Calculated properties

## a-InGaZnO$_{4}$ (cooling rate 3 K/ps), O atom (bonded to 1 In, 1 Ga and 2 Zn; 2.80 Å from the defect) at an O vacancy (charge 0; the missing O was bonded to 1 In, 1 Ga and 2 Zn; nearest metals Zn at 1.7 Å, Ga at 1.8 Å, Zn at 2.3 Å, In at 2.4 Å and Zn at 2.9 Å)
HSE06 on r2SCAN geometries results
remark: such values missed their lab check; a learned potential made the glass
oxygen-17 quadrupolar coupling C_Q: -1.83 MHz

## bare (0001) surface of α-Al$_{2}$O$_{3}$, C atom (bonded to 2 H and 2 C; one of 2 alike) of intact adsorbed Ru(EtCp)2, surface coverage 0.73 nm⁻²
r2SCAN+rVV10 results
C-H bond distance: 1.09 Å
smallest bonded C–C distance: 1.49 Å
maximum C–C bond length: 1.53 Å
vertical offset Δz from the highest non-H atom of the pre-adsorption surface: 2.8 Å

## gas-phase ion-pair formation e⁻ + AlEt2Cl → AlEt2⁺ + Cl⁻ + e⁻
ωB97M-V//ωB97X-D3(BJ) results
remark: not checked against measurements
thermochemical threshold at 0 K: 7.68 eV

## amorphous SiO2 with 4.1 OH per nm², C atom (in C4H10OSi; bonded to 2 H, C and Si) of the adsorbed product of the step O-H* + O-Si(nPr)(OMe)2* → (O)2Si(nPr)(OMe)* + MeOH (earlier: Si(nPr)(OMe)3 binds at O-H and loses OMe as MeOH), coverage 0.69 per nm²
HSE06 ΔSCF on r2SCAN+rVV10 geometries results
remark: its lab check passed, but had no case like this; one small patch, and a learned potential made the glass; the surface is metastable, as it has a lower form; the product may have lower forms
E$_{B}$(C 1s) (adsorbate-free surface E$_{vac}$ = 0, calibrated to one experimental line): 290.28 eV